DFT results

4H-SiC (P63mc, hexagonal), N_C-C_Si, 4H polytype, charge 0, spin 1/2, on the hexagonal site of C and the quasi-cubic site of Si, about Cs symmetry, nucleus: Si with 4 C at 1.88 to 1.91 Å, 2.66 Å from the atom with the most spin by DD-PBE0 on HSE06 geometries (remark: the isotropic part lacks core polarization) -> ²⁹Si isotropic hf coupling (A_xx + A_yy + A_zz)/3 -56.1 MHz, A_dip(²⁹Si) (A∥ = A_iso + 2A_dip) -3.77 MHz
beta-Si3N4, point defect Re_Si, charge +2, spin 1/2, about Cs symmetry, nucleus: Si with 4 N at 1.70 to 1.80 Å, 3.09 Å from the atom with the most spin, mean of 2 alike by HSE06 (remark: the isotropic part lacks core polarization) -> ²⁹Si isotropic hf coupling (A_xx + A_yy + A_zz)/3 -24.1 MHz, A_dip(²⁹Si) (A∥ = A_iso + 2A_dip) -1.86 MHz
c-Si, S_Si-In_Si, charge 0, spin 1/2, about C3v symmetry, nucleus: Si with 4 Si at 2.35 to 2.37 Å, 3.76 Å from the atom with the most spin, mean of 6 alike by PBEsol on HSE06 geometries (remark: probably depends on the cell's size; the isotropic part lacks core polarization) -> ²⁹Si isotropic hf coupling (A_xx + A_yy + A_zz)/3 -15.8 MHz, A_dip(²⁹Si) (A∥ = A_iso + 2A_dip) -0.79 MHz